the gas-phase reaction GeH3(nPr) → GeH2 + C3H8 was studied in ωB97M-V//PBE0-D3(BJ) (remark: this method missed its lab check), where its activation enthalpy at 298 K (one step) equals 249.7 kJ/mol, its Gibbs energy of activation at 298 K and 1 bar (one step) equals 247 kJ/mol, its Gibbs energy of activation at 500 K and 1 bar (one step) equals 245 kJ/mol and its Gibbs energy of activation at 700 K and 1 bar (one step) equals 244 kJ/mol.
Within ωB97M-V//PBE0-D3(BJ), the gas-phase reaction SiMe3(OtBu) → SiMe3(OH) + Me2C=CH2 (remark: not checked against measurements) is found to have an activation enthalpy at 298 K (one step) of 239.6 kJ/mol, a Gibbs energy of activation at 298 K and 1 bar (one step) of 235 kJ/mol, a Gibbs energy of activation at 500 K and 1 bar (one step) of 232 kJ/mol and a Gibbs energy of activation at 700 K and 1 bar (one step) of 230 kJ/mol.
Within CCSD(T)//PBE0-D3(BJ), the gas-phase reaction Zn(N(CH3)2)(C2H5) → ZnH(C2H5) + CH3NCH2 (remark: the same calculation in ωB97M-V missed its lab check on main-group barriers) is found to have an activation enthalpy at 298 K (one step) of 169.5 kJ/mol.
the gas-phase reaction Rh(iPr-amd)(chd) + H2 → RhH(chd) + HiPr-amd (chd: 1,3-cyclohexadiene, iPr-amd: N,N'-diisopropylacetamidinato) was studied in PBE0-D3(BJ) (remark: not checked against measurements; the saddle lies below the separated products; oxidative addition wasn't searched), where its activation enthalpy at 298 K (one step, from separated reactants) equals 42.4 kJ/mol and its activation entropy at 298 K and 1 bar (one step, from separated reactants) equals -134 J/(mol K).
the gas-phase reaction AsH2(iBu) → AsH3 + Me2C=CH2 was studied in PBE0-D3(BJ) (remark: not checked against measurements), where its activation enthalpy at 298 K (one step) equals 248.3 kJ/mol and its activation entropy at 298 K and 1 bar (one step) equals 0 J/(mol K).
the gas-phase formation of Hf(SiH₃)Cl₃ and SiH₃Cl from HfCl₄ and Si₂H₆ by silylation was studied in r2SCAN-D4//ωB97X-D3(BJ) (remark: not checked against measurements), where its activation enthalpy at 298 K (from separated reactants, singlet path) equals 149.4 kJ/mol.
Within ωB97M(2)//PBE0-D3(BJ), the gas-phase reaction TaEt5 + H2O → TaEt4(OH) + C2H6 (remark: not checked against measurements; the barrier from the reactants' complex may be much higher) is found to have an activation enthalpy at 298 K (one step, from separated reactants) of 16.1 kJ/mol.
Within r2SCAN-D4//PBE0-D3(BJ), the gas-phase reaction Te(OMe)2 → TeH(OMe) + HCHO (remark: not checked against measurements) is found to have an activation enthalpy at 298 K (one step) of 157.8 kJ/mol.